First-principles data

DFT-r2SCAN predicts that Al solute in Mo2C in No. 60 (element-rich limits at μi = μi(pure element) or where a vacancy formation energy reaches zero, other compounds neglected) (remark: this method missed its lab check) has a Mo-rich equilibrium activation enthalpy of diffusion via V_Mo, with its most stable site as the zero of energy of 5.05 eV and an equilibrium activation energy for diffusion by the Mo vacancy mechanism, relative to its most stable site (C-rich limit) of 4.79 eV. PBEsol on r2SCAN geometries gives W solute in Mo2N in No. 141 (element-rich limits at μi = μi(pure element) or where a vacancy formation energy reaches zero, other compounds neglected) (remark: the same calculation in r2SCAN missed its lab check; the host's order may not be its lowest; the perfect host can distort, which makes this less sure; may not be converged with the cell's size; this route is in doubt) a Mo-rich equilibrium activation enthalpy of diffusion via V_Mo, with its most stable site as the zero of energy of 3.30 eV and an equilibrium activation energy for diffusion by the Mo vacancy mechanism, relative to its most stable site (N-rich limit) of 3.00 eV. DFT-r2SCAN gives Ru solute in MoC in No. 187 (element-rich limits at μi = μi(pure element) or where a vacancy formation energy reaches zero, other compounds neglected) (remark: this method missed its lab check) a Mo-rich equilibrium activation enthalpy of diffusion via V_Mo, with its most stable site as the zero of energy of 9.03 eV and an equilibrium activation energy for diffusion by the Mo vacancy mechanism, relative to its most stable site (C-rich limit) of 8.60 eV. optB86b-vdW on r2SCAN geometries predicts that dissolved Si in MoN in Pnma (rich limits set by the pure elements or spontaneous vacancies, ignoring other compounds) (remark: the same calculation in r2SCAN missed its lab check; the perfect host can distort, which makes this less sure; may not be converged with the cell's size; this route is in doubt) has a Mo-rich equilibrium activation enthalpy of diffusion via V_Mo, with its most stable site as the zero of energy of 3.25 eV and an equilibrium activation energy for diffusion by the Mo vacancy mechanism, relative to its most stable site (N-rich limit) of 2.17 eV. optB86b-vdW on r2SCAN geometries predicts that Cu solute in MoSi2 in No. 139 (element-rich limits at μi = μi(pure element) or where a vacancy formation energy reaches zero, other compounds neglected) (remark: the same calculation in r2SCAN missed its lab check; may not be converged with the cell's size; this route is in doubt) has a Mo-rich equilibrium activation enthalpy of diffusion via V_Mo, with its most stable site as the zero of energy of 11.79 eV, an equilibrium activation energy for diffusion by the Si vacancy mechanism, relative to its most stable site (Mo-rich limit) of 2.54 eV, an equilibrium activation energy for diffusion by the Mo vacancy mechanism, relative to its most stable site (Si-rich limit) of 8.35 eV and a Si-rich equilibrium activation enthalpy of diffusion via V_Si, with its most stable site as the zero of energy of 3.23 eV. optB86b-vdW on r2SCAN geometries predicts that Co solute in MoP in No. 187 (element-rich limits at μi = μi(pure element) or where a vacancy formation energy reaches zero, other compounds neglected) (remark: the same calculation in r2SCAN missed its lab check) has a Mo-rich equilibrium activation enthalpy of diffusion via V_Mo, with its most stable site as the zero of energy of 5.87 eV and an equilibrium activation energy for diffusion by the Mo vacancy mechanism, relative to its most stable site (P-rich limit) of 4.50 eV.